Al1 Ni5 [#65], -1.5% uniaxial strain along [001]; r2SCAN meta-GGA; volume per atom 10.8 Å³/atom
Bi2 Ge1 Se1 Te3 [#160], +2.4% biaxial strain in the (11-20) plane; DFT-LDA; volume per atom 30.3 Å³/atom
Au1 Ta4 [#69]; EAM (force field) (remark: doubtful: it relaxed to a cell whose proportions differ from the given one's by over 8%); volume per atom 18.2 Å³/atom
Cd1 Lu2 O6 Si1 [#148]; r2SCAN meta-GGA; volume per atom 11.5 Å³/atom